First-principles data

## boron nitride in F4̄3m, No. 216, Be replacing B complexed with a N vacancy, charge +1, spin 1/2, about C3v symmetry, nucleus: B with 4 N at 1.52 to 1.59 Å, 2.58 Å from the atom with the most spin, mean of 6 alike
DD-PBE0 on HSE06 geometries results
¹¹B isotropic HFCC: 1.14 MHz
¹¹B anisotropic hyperfine constant b (A∥ = a + 2b): 0.62 MHz
CQ(¹¹B): 0.54 MHz
integrated spin magnetization in the atom's Voronoi volume: 0.002 electrons